First-principles data

When TaNbWMo (F-43m) is calculated with OFR2, the D(E) averaged from about 0.4 eV below to about 0.4 eV above EF is 0.758 states/eV per atom.

When Pb substituting for Ta (next to 6 C) in TaNbCN (P3m1) (1 in 12) is calculated with hybrid DFT (HSE06), the D(E) averaged from about 0.4 eV below to about 0.4 eV above EF is 0.272 states/eV per atom.

When ScMg4Se5 (#139) is calculated with N12-SX, the D(E) averaged from about 0.4 eV below to about 0.4 eV above EF is 0.184 states/eV per atom.

We ran HISS on an In dopant on a Sb site in CuSc4C2Sb (#187) (sublattice concentration 1/4) and found that its D(E) averaged from about 0.4 eV below to about 0.4 eV above EF is 0.394 states/eV per atom.

When a neutral Sn vacancy defect (site 2 of 3) in Sn3Si7 (#44) (simulation box of 30 atoms) is calculated with mTASK, the D(E) averaged from about 0.4 eV below to about 0.4 eV above EF is 0.070 states/eV per atom.

We ran DFT-PBEsol on an Al dopant on a Si site (site 3 of 5) in Sn3Si5Ge8 (#6) (sublattice concentration 1/10) and found that its D(E) averaged from about 0.4 eV below to about 0.4 eV above EF is 0.130 states/eV per atom.

When a neutral Ni vacancy defect in ZnNi4U (#216) (simulation box of 24 atoms) is calculated with hybrid DFT (HSE06), the D(E) averaged from about 0.4 eV below to about 0.4 eV above EF is 0.641 states/eV per atom.

We ran DFT (r2SCAN) on AgPt12Mg3 (#123) and found that its D(E) averaged from about 0.4 eV below to about 0.4 eV above EF is 0.739 states/eV per atom.

We ran DFT-PBEsol on a neutral Ir vacancy defect (site 1 of 3) in CuIr4La2Si3 (#115) (simulation box of 30 atoms) and found that its D(E) averaged from about 0.4 eV below to about 0.4 eV above EF is 0.555 states/eV per atom.

We ran DFT-PBEsol on a Si dopant on a B site in ScBaB2O6 (#148) (sublattice concentration 1/8) and found that its D(E) averaged from about 0.4 eV below to about 0.4 eV above EF is 0.420 states/eV per atom.

We ran DFT (r2SCAN) on SnYMg14 (#38) and found that its D(E) averaged from about 0.4 eV below to about 0.4 eV above EF is 0.421 states/eV per atom.

When an Ag dopant on an Y site in YB4 (yttrium tetraboride) (#127) (sublattice concentration 1/8) is calculated with DFT (r2SCAN), the D(E) averaged from about 0.4 eV below to about 0.4 eV above EF is 0.127 states/eV per atom.

We ran DFT-PBEsol on a Cd dopant on a Cu site (site 2 of 4) in AlCu4Ni2 (#160) (dopant: Cd, 25%) and found that its D(E) averaged from about 0.4 eV below to about 0.4 eV above EF is 0.742 states/eV per atom, its spin polarization near EF is -8.09 %, its net spin magnetic moment per cell is 0.163 μ_B and its maximum atom-resolved spin moment is 0.158 μ_B.

We ran r2SCAN+SOC on an Ag dopant on a Cu site (next to 2 Cu) in Cu3NiLa3 (#2) (sublattice concentration 1/12) and found that its D(E) averaged from about 0.4 eV below to about 0.4 eV above EF is 0.724 states/eV per atom.

We ran hybrid DFT (HSE06) on a Sb dopant on a Ge site in Co7Ti4Ge6 (#229) (dopant: Sb, 8.33%) and found that its D(E) averaged from about 0.4 eV below to about 0.4 eV above EF is 0.535 states/eV per atom.

When an Al dopant on a Sn site in SnAuPd2Sb (#156) (sublattice concentration 1/6) is calculated with DFT-PBEsol, the D(E) averaged from about 0.4 eV below to about 0.4 eV above EF is 0.382 states/eV per atom.